crystal  space group  case  functional  electron affinity [eV]
alpha-AgGaO₂  R-3m  (11-20) slab, slab thickness = 6.0 Å  DFT (PBEsol)  4.56